Calculated properties

gallium monophosphide (GaP) (F-43m), interstitial Cu at the P core of the 30° Shockley partial, Burgers vector 1/6⟨112⟩, line along ⟨110⟩, glide plane (111), core structure: glide set, with its core atoms paired along the line, one defect per 15.4 Å of line
functional: HSE06 on r²SCAN geometries
remark: not checked against measurements
lowest-formation-energy charge state in the dislocation core, E_F at midgap: -1 e
equilibrium charge state q in the bulk for E_F = E_VBM + E_g/2: 1 e
(+1/-1) transition level above the bulk valence band maximum for the defect in bulk material: 2.07 eV

hydroxylated wurtzite ZnO(0001), with 5.6 bridging OH per nm², C atom (in C5H14NOSn; bonded to 3 H and N; one of 2 alike) of the adsorbed product of the step O-Sn(iPr)(NMe2)2* + H2O → O-Sn(iPr)(NMe2)(OH)* + HNMe2 (earlier: Sn(iPr)(NMe2)3 binds at O-H and loses NMe2 as HNMe2), coverage 0.92 per nm²
functional: r²SCAN on r²SCAN+rVV10 geometries
remark: the slab has an unscreened polarization field; the product may have lower forms
initial-state Bader charge of C (no core hole): 0.29 e
final-state Bader charge of C, including the core-hole charge: -0.79 e
adsorbate's uptake of Bader electrons in response to core ionisation (overstates the charge transfer): 0.16
range of initial-state C 1s core-level shifts among like atoms (max − min): 0.17 eV

4H-SiC (P63mc), Al on Si's site next to vanadium (V, which isn't a vacancy) on Si's site, 4H polytype, charge -1, spin 1/2, on the hexagonal site of Si and the quasi-cubic site of Si, about Cs symmetry, nucleus: C with 3 Si at 1.87 Å and 1 V at 1.97 Å, 1.97 Å from the atom with the most spin, mean of 2 alike
functional: DD-PBE0 on HSE06 geometries
¹³C Fermi contact term a: -15.9 MHz
¹³C anisotropic hyperfine parameter b (A∥ = a + 2b): 0.84 MHz
∫(ρ↑ − ρ↓) dV over the atom's Voronoi cell: -0.008 electrons

non-crystalline silicon oxycarbide containing 9 atom % C but no H (simulation cell Si42C10O64), reaction Si-O + CH3OH → Si-OCH3 + H-O of one molecule with one Si-O bond, for one representative 1.63 Å Si–O bond, attacked Si coordinated by 4 O, leaving O by 2 Si, Si–O–Si angle 134°
functional: PBE0-D3(BJ) on r²SCAN+rVV10 geometries
remark: barely checked against measurements; the glass is a bond-switching model; probably about 0.2 eV too low, to judge by coupled cluster on molecules
saddle-point energy (isolated molecule + pristine glass taken as zero): 1.43 eV
reaction barrier measured from the molecule's most stable state beside the bond: 2.02 eV

bare Ir(111), ordered monolayer of the amine C8H19N (R-NH2 → RNH2*, R = octyl), 3.93 molecules per nm², 1 per cell
functional: optB88-vdW on rev-vdW-DF2 geometries
remark: not checked against measurements; a thicker slab probably binds a little more strongly
per-molecule reaction energy ΔE_r (from the uncoated surface and gaseous reactant, ΔE_r < 0 favorable): -2.02 eV

freestanding ZrO2 membrane with (101) faces and 6 cation layers, derived from the tetragonal P42/nmc polymorph, indexed on a 3.6 × 3.6 × 5.2 Å cell, with 2 H2O taken up on each face, doped with 1 Sr for Zr and 1 O vacancy per 45 Å² cell, dopants in the outermost cation layer
functional: r²SCAN on r²SCAN+rVV10 geometries
remark: not checked against measurements
ΔE_sol (host + rock-salt SrO → doped host + monoclinic ZrO2): -1.372 eV per Sr

SiO2/Si(001), Si dangling bond (backed by three Si, a centre of the Pb family) near the interface, 0.9 Å into the Si from interface 1, total charge 0, reaction: Si• + H2 → Si-H + H
functional: r²SCAN+rVV10
remark: one path at one site in one model; the released atom ends up bonded, not free; the products have a lower arrangement; the same calculation in HSE06 missed its lab check
relative energy of the final state (zero: separated neutral dangling bond and H2 gas molecule): 0.19 eV

Sc2O3 with an amorphous structure, one N2 molecule, at one cell's bottleneck, in a ring of 4 Sc and 4 O atoms, centred 1.6 Å from the nearest atom of the undisturbed glass, closest contact N to O 2.10 Å
functional: r²SCAN+rVV10
remark: a learned potential made the glass; bonds of the glass change; for the intact gas, which may also react with the glass; a lower path may be missing
hop length d over the migration barrier: 3.7 Å
maximum host-atom displacement between the endpoints of the migration step: 0.9 Å
activation energy for that single hop out of the shallower well (coarser computational settings): 1.37 eV
activation energy for that single hop out of the deeper well (coarser computational settings): 2.40 eV

rhombohedral moly disulfide, gold interstitial defect (Au_i)
functional: DFT-HSE06
remark: a lower state may be missing; this method missed its lab check
maximum stable charge state: 1 e
lower end of the stable charge-state range: 0.00 e

low-density a-InGaZnO4 model with ρ = 4.75 g·cm⁻³, metal with a share of the trapped electrons at an O vacancy (charge 0)
functional: LAK on r²SCAN geometries
remark: such values missed their lab check; a learned potential made the glass; some sites aren't minima in HSE06; some sites include a lasting rearrangement of the glass
mean absolute ⁷¹Ga quadrupolar coupling constant C_Q over 18 sites where that atom is Ga: 18.6 MHz
min abs(C_Q) of ⁷¹Ga for 18 sites with Ga as that atom: 9.8 MHz
highest gallium-71 quadrupolar coupling magnitude C_Q across 18 sites where the atom is gallium: 27.6 MHz
⁷¹Ga NMR C_Q magnitude spread (1σ, 18 sites where that atom is Ga): 6.3 MHz

zero-bias MIM junction of FE Hf0.5Zr0.5O2(001) (Pca2_1) with Pd(110) on both sides, 8 cation planes thick, ordered alloy, fcc Pd strained to fit the film, abrupt single-domain model, polarization counted from cubic fluorite, polarized from bottom to top, with one O moved from the film's outermost layer into the electrode at the top interface, one per 79 Å², neutral cell, planes counted from the interface that the polarization points away from
functional: r²SCAN+rVV10
remark: not checked against measurements; an electrode reconstructed; the defect may be spread over several sites
DOS(E_F) of cation plane 7: 0.0040 per eV per cation
DOS(E_F) of cation plane 8: 0.061 per eV per cation

β-Si3N4 (0001) slab with 6.0 surface NH2 and 6.0 surface NH per square nanometer, etch step (*N)2TiF2 + HF(g) + H2O(g) → (*N)TiF3 + *NH + H2O(g) (HF breaking the Ti-N back bond, with H2O as the proton's relay; once the site has reacted with 1 HF; Ti in place of the reacting Si atom; the site also has a dative bond to *NH2), cell area 1.50 nm²
functional: rev-vdW-DF2//r²SCAN+rVV10
remark: r2SCAN+rVV10 missed its lab check on barriers
intrinsic activation energy (relative to the adsorbed reactant): 0.88 eV
transition-state energy relative to the separated reactants: -0.48 eV
E_a,rev (from an intermediate): 0.81 eV